Computed values

* Ni2SeS3, substitutional Te impurity at the Se site in a sheet, 1 in 6: hybrid DFT (HSE06) (remark: doubtful) IP 5.7 eV
* delafossite CuInO2 (R-3m, rhombohedral): DFT (r2SCAN) bulk modulus K 140 GPa
* Pd3Tl2SeS (R3m, rhombohedral): hybrid DFT (HSE06) polycrystalline P-wave velocity 2.682 km s⁻¹, transverse acoustic velocity v_T in polycrystalline form 1.042 km s⁻¹, θ_D from the mean sound velocity 128.2 K
* Ta2NbNi3Al6 (Cm, monoclinic), neutral antisite Ni on the Al sublattice (site 1 of 6), 36-atom cell: DFT-PBEsol mean density of states in a window of roughly ±0.4 eV centred on E_F 0.674 states/eV per atom
* Pd4Au (Immm, orthorhombic), neutral Pd monovacancy (next to 1 Au and 11 Pd), 35-atom cell, Pd-rich: r²SCAN+SOC (remark: doubtful: it includes the strain energy of another functional's geometry) defect formation enthalpy ΔH_f 1.3 eV
* Hf2ZnC (P63/mmc), (10-10) surface, 8.4 Å film: hybrid DFT (HSE06) theoretical E_g 0.0 eV
* PtCu2Ni4 (P-1): PET-OMat-S (machine-learned potential) atomic volume 12 Å³ per atom
* SrCaAg (I4mm): SCAN (remark: doubtful: it includes the strain energy of another functional's geometry) heat of formation -0.2 eV per atom
* YTlSSe (P63mc, hexagonal): DFT-PBEsol theoretical min. direct gap 2.231 eV
* CaBi (P4/mmm, tetragonal), (110) facet, 5.2 Å film: hybrid DFT (HSE06) mean density of states in a window of roughly ±0.2 eV centred on E_F 0.863 states/eV per atom
* CaAgCu4 (F-43m, cubic), substitutional Na impurity at the Ca site, 1 in 4: DFT (LDA) (remark: doubtful: it includes the strain energy of another functional's geometry) substitutional energy 1.2 eV
* In7GaP3As5 (P1, triclinic), neutral antisite P on the As sublattice (site 4 of 5), 32-atom cell: hybrid DFT (HSE06) theoretical maximum gap around the Fermi energy 0.804 eV, theoretical HOMO-LUMO energy gap ΔE_HL 0.804 eV
* InGa4AlSb6 (Cm, monoclinic), (010) facet, 19.6 Å film: hybrid DFT (HSE06) IP 4.9 eV
* RbKAuSb (Amm2, orthorhombic): hybrid DFT (HSE06) theoretical maximum gap around the Fermi energy 1.510 eV, theoretical HOMO-LUMO energy gap ΔE_HL 1.510 eV
* Ra2TeF2 (I4/mmm, tetragonal), substitutional Sb impurity at the Te site, 1 in 5: BEEF-vdW total spin magnetic moment of the cell 0.999 Bohr magnetons
* TiCoAgAl (P4mm), neutral Al-on-Ag antisite, 32-atom cell: r²SCAN+rVV10 mean density of states in a window of roughly ±0.4 eV centred on E_F 0.595 states/eV per atom, spin polarization near E_F 33.25 %, total spin magnetic moment of the cell 8.621 Bohr magnetons, maximum spin magnetic moment on a single atom 0.962 Bohr magnetons